DFT results

When Cs2RuO2Cl4 (space group I4/mmm) is calculated with r2SCAN+D3(BJ) (remark: without LO-TO splitting), the highest-frequency Γ mode without LO–TO splitting is 906 cm^-1.
We ran PET-OMat-S (machine-learned potential) on Mg2NF (space group I41/amd) (-2% biaxial strain in the (110) plane) and found that its κ_l,avg (300 K) is 13.49 W m-1 K-1, its κ_L (⊥ c, 300 K) is 15.45 W m-1 K-1, its lattice thermal conductivity parallel to c (300 K) is 9.565 W m-1 K-1 and its Tr(κ_L)/3 at 300 K with zero isotopic mass variance is 13.75 W m-1 K-1.
When CoNi3Cu2In2 (space group Fmmm) is calculated with r2SCAN+rVV10, the mean atomic volume is 12.9 A^3/atom.
We ran DFT (PBEsol) on RbPbSbBr6 (space group P312) and found that its electron effective mass m* is 0.59 mₑ.
When BaPb3Te4 (space group Cmmm) is calculated with PET-OMAD-S (machine-learned potential), the minimum optical phonon frequency ω_min at the Γ point (imaginary modes negative) is 12.99 cm^-1.
When ordered Sr0.5Ca0.5MoO4 (space group I-4) is calculated with PET-OMat-S (machine-learned potential), the polycrystalline shear modulus in the Voigt-Reuss-Hill approximation is 30.76 GPa, the Young's modulus (Voigt–Reuss–Hill average) is 80.14 GPa, the highest Γ-point phonon frequency of the simulation cell is 817.2 cm^-1, the E_mix (ref. CaMoO4 and SrMoO4, both I41/a) is 7.064 meV/atom, the VRH Poisson's ratio is 0.302 and the longitudinal sound velocity v_l (polycrystalline) is 5.007 km s⁻¹.
We ran v2-sregTM on NaIn3P2S2 (space group P-4m2) and found that its electron effective mass m* is 0.15 mₑ.
We ran r2SCAN+D3(BJ)-ATM on K2CdSnS4 (space group C2) (+1.6% strain applied along the [010] axis) and found that its minimum optical phonon frequency ω_min at the Γ point (imaginary modes negative) is 59.67 cm^-1, its one-third of the trace of the high-frequency dielectric tensor is 4.245 and its direction-averaged n(0) is 2.060.